Compound & Space group & Case & Functional & Remark & Result \\
\hline
Y₃Fe₂Ru₄ & P1̄, no. 2 & 99Ru nuclear gamma resonance (NGR) spectrum & DFT-r2SCAN & - & mean IS (vs. metallic Ru) 0.12 mm/s \\
Ga₃Bi & Pm3̄m, no. 221 & - & DFT-r2SCAN & elastically unstable & theoretical density 7.70 g/cm^3 \\
BaInF₅ & C2/c, no. 15 & - & DFT-r2SCAN & - & elastic modulus c44 24.2 GPa; elastic modulus c55 37.7 GPa; elastic modulus c66 9.7 GPa; elastic modulus c15 40.0 GPa; elastic modulus c25 -15.2 GPa; elastic modulus c35 -19.0 GPa \\
K₃La₂YS₆ & C2/m, no. 12 & - & r2SCAN+rVV10 shifted to the HSE06 gap & - & n(589 nm, E ⊥ ab) 2.14; n (E ∥ a, λ = 589 nm) 2.28; real part of the refractive index for E ∥ b at 589 nm 2.28 \\
Sr₂CoHfO₆ & P4/mmm, no. 123 & - & r2SCAN+U & - & small-sphere absorption in water over the 400–700 nm range 19 μm²/μm³; small-sphere absorption in water over the 700–1350 nm range 7.0 μm²/μm³ \\
C5H7Br2ClN2O & P21/c & - & r2SCAN+rVV10 & - & valence-band separation Ev1 − Ev2 0.00 eV \\
Sc₆PdAl₃ & P2₁/m, no. 11 & - & DFT-r2SCAN & - & formation energy per atom -0.5 eV/atom \\
ScTa2Ru & Immm & - & DFT-r2SCAN & - & average net Bader charge per Sc atom 1.46 e; average net Bader charge per Ta atom 0.08 e; average net Bader charge per Ru atom -1.62 e \\